[PBEsol ΔSCF on HSE06 geometries] Si3N4 on the polar faces of GaN, N atom (bonded to 2 Si at 1.73 Å and 1 Ga at 1.94 Å; 2.6 Å from the defect's centre; 1.2 Å into the amorphous Si3N4 from the interface at the Ga face (0001) of GaN) at an N vacancy (charge 0; spin moment 1 μB; 3.4 Å into the amorphous Si3N4 from the interface at the Ga face (0001) of GaN) in a stack (remark: atoms' shifts narrowly missed their lab check; one small model of the interface): N 1s chemical shift due to initial-state effects, relative to the same atom in the defect-free system = 0.36 eV, final-state relaxation contribution to the N 1s BE shift vs. the same atom with no defect = -0.21 eV
[r²SCAN + Landauer transport] magnesium at the symmetric [-111] tilt boundary Σ13 (431) of bcc molybdenum, on Mo sites, solute coverage 3.95 atoms/nm² (remark: this method missed its lab check on pure metals' clean boundaries; may not be converged): ΔRA relative to the clean boundary = 0.186 fΩ m², specific resistance (resistance × area) = 0.996 fΩ m², mean probability of electron backscattering at the interface = 54.1 %, G/A (Landauer) = 0.5429 ×10¹⁵ S/m²
[r2SCAN] In-Ga-O in the amorphous phase (In:Ga at. ratio 1:5), Ga atom (bonded to 5 O; 3.81 Å from the defect) at interstitial H (charge -1; as H on metal; nearest metals Ga at 1.5 Å, Ga at 2.7 Å, Ga at 2.8 Å, Ga at 2.9 Å and Ga at 3.1 Å) (remark: such values missed their lab check; a learned potential made the glass; usually not the lowest form at this charge; the sign means little, as η is near 1): quadrupole interaction constant C_Q of the ⁷¹Ga nucleus = -10.9 MHz, η_Q = 1
[B3LYP-D4/C-PCM] Ge(GeH3)(OH)2-GeH3 + HF reaction in water (Ge-Ge cleavage, Ge cluster model), direct mechanism with no adduct intermediate, 2 additional explicit waters, etchant concentration 1 mol/L (remark: this method missed its lab check; ωB97M-V's barriers for Ge and SiGe are far above those from measured etch rates): Gibbs free energy at 25 °C of the upper point relative to the lower point (points taken from the ωB97M-V barrier) = 151.5 kJ/mol
[rev-vdW-DF2] NH2/H-terminated AlN(10-10) (one NH2 on each surface Al, one H on each surface N), band of the scissor of NH2 bonded to Hf (mixed with the scissor of NH2 bonded to Al; 3 modes per cell) at the reacting site before the step N-H* + N-Hf(NH2)3* → (N)2Hf(NH2)2* + NH3 (earlier: HfCl4 binds at N-H and loses Cl as HCl, then NH3 replaces the grafted group's Cl with NH2, releasing HCl (three times)), 0.9 nm² surface cell: intensity-weighted centroid of the harmonic frequencies = 1500 cm-1
[PBEsol on HSE06 geometries] θ-Al2O3 in C2/m, Mg on Al's site next to a vacancy of Al, charge -1, spin 3/2, on the Al site with 4 O at a mean 1.77 Å and the Al site with 6 O at a mean 1.93 Å, about Cs symmetry, nucleus: O with 3 Al at 1.89 to 1.91 Å and 1 O at 2.17 Å, 5.57 Å from the atom with the most spin (remark: the ground state is unsure): isotropic hyperfine parameter a for ¹⁷O = -5.97 MHz, uniaxial hyperfine constant b of the oxygen-17 nucleus (A∥ = a + 2b) = -25.5 MHz, oxygen-17 quadrupole coupling constant (QCC) = -6.55 MHz, Voronoi atomic spin population ρ = 0.479 electrons
[HSE06] hexagonal boron nitride, B–Mg defect pair (B_N–Mg_B), at the measured lattice, charge +2, spin 1/2, about Cs symmetry, nucleus: N with 4 B at 1.53 to 1.62 Å, 1.62 Å from the atom with the most spin: ¹⁴N HFC principal value A_ii (lowest in magnitude) = 8.22 MHz, intermediate-magnitude principal value of the ¹⁴N hyperfine tensor = 8.25 MHz, largest-magnitude principal value of the ¹⁴N hyperfine tensor = 13.2 MHz, core-polarization contribution to the ¹⁴N isotropic hyperfine coupling constant = -0.76 MHz
[HSE06] wurtzite GaN in P63mc, Ca on Ga's site next to Mg on Ga's site, in its lowest form at each charge (remark: the pair may not be bound; not checked against measurements): defect level E(-1/-2) − E_v, hydrostatic strain with ΔV/V₀ = -1.5% = 1.322 eV, defect level E(-1/-2) − E_v, hydrostatic strain with ΔV/V₀ = +1.5% = 1.292 eV, thermodynamic transition level ε(-1/-2) relative to the valence band maximum under -2% biaxial strain in the (001) plane = 1.266 eV, thermodynamic transition level ε(-1/-2) relative to the valence band maximum under +2% biaxial strain in the (001) plane = 1.204 eV, Fermi level above E_V at which the stable charge state changes between -1 and -2, for the lowest-energy defect orientation at -1% strain under uniaxial stress along [100] = 1.264 eV, Fermi level above E_V at which the stable charge state changes between -1 and -2, for the lowest-energy defect orientation at +1% strain under uniaxial stress along [100] = 1.278 eV
[LAK on r²SCAN geometries] amorphous oxide with a metal composition of In:Ga:Zn = 1:1:2, Zn atom (bonded to 4 O at 1.90 to 2.01 Å), melt-quench model no. 7, without defects (remark: such values missed their lab check; a learned potential made the glass): QCC C_Q for Zn-67 = 13.2 MHz
[r²SCAN+rVV10] an O dangling bond (backed by one Al and one H) with F in place of the O near the interface of amorphous Al2O3 on monolayer WSe2, 1.9 Å into the amorphous Al2O3 from interface 2 (remark: one site in one model; includes a wider rearrangement of the stack; not checked against measurements): passivation reaction energy (negative if exothermic) exchanging atoms with F2 molecules and O2 molecules (Fermi level at mid-gap of monolayer WSe2) = -1.55 eV
[PBEsol] Rh in Fm-3m, solute Sn on the (111) surface, unreconstructed, with the B step (close-packed, with a triangular microfacet), on the vicinal (332) surface with terraces 12.3 Å wide, one Sn per 8.0 Å of step, with Sn in place of a top-layer Rh atom in the terrace's middle: height h above the ideal (unrelaxed) terrace = 0.32 Å, shortest Sn-Rh interatomic distance = 2.73 Å
[ωB97M-V//r²SCAN+rVV10] hydroxylated anatase TiO2(001) (4.7 terminal OH nm⁻²), reaction OH* + EtOH → OEt* + H2O (surface group's replacement), 1.28 nm² supercell (remark: not checked against measurements): ΔE‡ (from the adsorbed state) = 0.39 eV, ΔE_TS with reactants at infinite separation as reference = -0.35 eV, activation energy of the reverse reaction starting from the adsorbed products = 0.23 eV, maximum uphill energy along the full pathway through desorption, from any state to any later one = 0.50 eV